First-principles data

RPBE//r2SCAN+rVV10 gives bis(N,N'-diisopropylacetamidinato)cobalt adsorbed on clean (100)-oriented TiN surface (1.78 nm² surface unit cell) (remark: not checked against measurements; the adsorbed molecule has a nearly broken bond) a molecular adsorption energy (negative if bound) of 1.10 eV. transition-state theory on r2SCAN+rVV10 predicts that the reaction HfCp(NMe2)3 → C11H22HfN3* + H* (by C-H scission; HfCp(NMe2)3 = (cyclopentadienyl)tris(dimethylamido)hafnium) at a full inhibitor layer of benzenethiol (bound by PhSH → C6H5S* + ½ H2; 2.0 per nm²), less one molecule per cell, on bare W(110) (1.48 nm² cell, gas at 10 Pa) (remark: not checked against measurements; with estimated vibrations) has an activation energy for reaction out of the adsorbed state from the Arrhenius equation at 250 °C of 0.66 eV, a base-10 logarithm of the Arrhenius A factor for reaction from the adsorbed precursor state in s⁻¹ at 250 °C of 13.1, a log10 of the surface reaction rate constant relative to the adsorbed state, k in s⁻¹, T = 250 °C of 6.7, a log10 of the backward rate constant (s⁻¹) at 250 °C of -0.5 and a base-10 logarithm of the reactive sticking coefficient, 250 °C of 0.0. rev-vdW-DF2//r2SCAN+rVV10 gives the reaction [C6H6N]* + Hf(OiPr)4 → OiPr* + [C6H6N]Hf(OiPr)3 (Hf(OiPr)4 = tetraisopropoxohafnium) at a full inhibitor layer of aniline (bound by aniline + OH* → C6H6N* + H2O; 4.2 per nm²), less one molecule per cell, on a-HfO2 (6.7 OH/nm²) (1.19 nm² surface unit cell) (remark: not checked against measurements; crowded by its periodic images; from a constrained structure, not a true saddle; one patch of a glass that a learned potential made) an activation barrier from the adsorbed state of 0.77 eV. r2SCAN+rVV10 gives MoOF4 adsorbed on a full inhibitor layer of bis(dimethylamino)dimethylsilane (bound by SiMe2(NMe2)2 + H* → SiC4H12N* + C2H7N; 1.8 per nm²), less one molecule per cell, on a-Al2O3 (7.2 OH/nm²) (1.11 nm² surface unit cell) (remark: one patch of a glass that a learned potential made; the slab has a lower form) a shortest distance from the molecule's F to the surface's H of 1.89 Å, a shortest distance from the molecule's Mo to the surface's O of 2.26 Å, a vertical distance of the precursor's Mo above the undisturbed layer's highest heavy atom of 0.0 Å and a Q_Bader(adsorbate) of -0.13 e. rev-vdW-DF2//r2SCAN+rVV10 gives the reaction [C5H14NSi]* + Cu(hfac)2 → hfac* + [C5H14NSi]Cu(hfac)* (Cu(hfac)2 = bis(hexafluoroacetylacetonato)copper) at a full inhibitor layer of (dimethylamino)trimethylsilane (bound by SiMe3(NMe2) → SiC5H14N* + ½ H2; 1.9 per nm²) on clean Ru(0001) (1.57 nm² surface unit cell) (remark: not checked against measurements) an energy change of reaction from isolated reactants to adsorbed products of -1.31 eV. transition-state theory on ωB97M-V//r2SCAN+rVV10 predicts that the reaction O-H* + AlHMe2 → O-AlHMe* + CH4 (AlHMe2 = hydridodimethylaluminium) on a-SiO2 (4.1 OH/nm²) (1.45 nm² surface unit cell, gas-phase pressure of 10 Pa) (remark: r2SCAN+rVV10 missed its lab check on sticking probabilities; one patch of a glass that a learned potential made; the slab has a lower form) has a log₁₀ of the net reaction rate per surface site (s⁻¹) at 150 °C, side reactions ignored of 4.5, a log₁₀ of the net reaction rate per surface site (s⁻¹) at 250 °C, side reactions ignored of 4.5, a log₁₀ of the net reaction rate per surface site (s⁻¹) at 350 °C, side reactions ignored of 4.3 and a log₁₀ of the net reaction rate per surface site (s⁻¹) at 450 °C, side reactions ignored of 3.8. r2SCAN+rVV10 predicts that the reaction [C3H2N2]H* + HfCl4 → [C3H2N2]HfCl3* + HCl at a full inhibitor layer of imidazole (bound by imidazole → C3H3N2* + ½ H2; 6.1 per nm²), less one molecule per cell, on clean Cu(111) (1.48 nm² surface unit cell) (remark: not checked against measurements) has an apparent barrier (transition state vs. separated reactants) of 0.79 eV, an activation barrier from the adsorbed state of 1.66 eV and a reaction energy to the fully separated products, referenced to the separated reactants of 1.01 eV. r2SCAN+rVV10 predicts that the reaction Ru(acac)3 → Ru(acac)2* + acac* (Ru(acac)3 = tris(acetylacetonato)ruthenium) on hydroxylated m-ZrO2(-111) with 4.5 bridging OH/nm² (1.33 nm² surface unit cell) has a r(Ru–O) for the bond formed, product structure of 1.99 Å and a r(O–Zr) for the bond formed, product structure of 2.17 Å. r2SCAN+rVV10 predicts that the reaction O-H* + Ru(tmm)(CO)3 → O-Ru(CO)3(tmm·H)* (Ru(tmm)(CO)3 = tricarbonyl(trimethylenemethane)ruthenium) at a full inhibitor layer of pyridine (bound by pyridine → pyridine*; 1.9 per nm²), less one molecule per cell, on disordered RuO2 layer on Ru(0001), with 3.8 OH per nm² (a model of ruthenium's native oxide) (1.57 nm² cell) (remark: not checked against measurements; from a constrained structure, not a true saddle; one patch of a glass that a learned potential made; the true top may be higher) has an apparent barrier (transition state vs. separated reactants) of -0.14 eV and a change in transition-state energy on inhibition, inhibited minus uninhibited, most favourable site on each surface of -0.05 eV. optB88-vdW//r2SCAN+rVV10 predicts that bis(acetylacetonato)dicarbonylruthenium adsorbed on clean Mo(110) (1.54 nm² surface unit cell) (remark: not checked against measurements; the adsorbed molecule has a nearly broken bond) has a molecular adsorption energy (negative if bound) of -4.71 eV. HSE06-D3(BJ)//r2SCAN+rVV10 predicts that triisobutylaluminium adsorbed on amorphous Si3N4 with 4.3 NH2 and 4.3 NH per nm² (2.33 nm² cell) (remark: not checked against measurements; one patch of a glass that a learned potential made; the slab has a lower form) has a molecular adsorption energy (negative if bound) of -2.15 eV. r2SCAN+rVV10 predicts that the reaction O-H* + Ru(EtCp)2 → O-Ru(EtCp)* + EtCpH (Ru(EtCp)2 = bis(ethylcyclopentadienyl)ruthenium) on hydroxylated rutile SnO2(110) with terminal and bridging OH at 4.7 and 4.7 per nm² respectively (1.29 nm² surface unit cell) (remark: sensitive to the slab's thickness) has a lower bound on the imaginary frequency of the transition state of 1161 cm⁻¹ and a ΔZPE‡ relative to the separated reactants of -0.17 eV. transition-state theory on HSE06-D3(BJ)//r2SCAN+rVV10 gives the reaction Ru(C6H6)(chd·H)* + H2 → RuH(C6H6)* + chd·H2 on Si(100)-(2×1), with one H on each dimer atom, carrying the product of Si-H* + Ru(C6H6)(chd) → Si-Ru(C6H6)(chd·H)* (1.18 nm² surface unit cell, gas-phase pressure of 10 Pa) (remark: not checked against measurements; a higher saddle may lie on the way; a lower path may exist; the saddle covers only part of the step) a log₁₀ of the net reaction rate per surface site (s⁻¹) at 150 °C, side reactions ignored of -7.8, a log₁₀ of the net reaction rate per surface site (s⁻¹) at 250 °C, side reactions ignored of -5.6, a log₁₀ of the net reaction rate per surface site (s⁻¹) at 350 °C, side reactions ignored of -4.0 and a log₁₀ of the net reaction rate per surface site (s⁻¹) at 450 °C, side reactions ignored of -2.9. optB88-vdW//r2SCAN+rVV10 gives the reaction [C4H9O3P]H* + Ru(EtCp)2 → [C4H9O3P]Ru(EtCp)* + EtCpH (Ru(EtCp)2 = bis(ethylcyclopentadienyl)ruthenium) at a full inhibitor layer of butylphosphonic acid (bound by BuPO3H2 + OH* → PC4H10O3* + H2O; 3.4 per nm²) on native oxide of molybdenum, modeled as amorphous MoO3 with 4.1 OH per nm² (1.46 nm² surface unit cell) (remark: not checked against measurements; a structure isn't fully relaxed; may be too low, as electrons probably enter the slab's coarsely sampled conduction band; one patch of a glass that a learned potential made) an energy change of reaction from isolated reactants to adsorbed products of 0.22 eV.